Simulation summary

| formula | theory | strongest infrared line [cm-1] | strongest infrared line's intensity [km/mol] | total infrared intensity [km/mol] | highest polar longitudinal frequency [cm-1] |
|---|---|---|---|---|---|
| corundum-type Cr2O3 | PBEsol+U | 532 | 1626 | 3681 | 710 |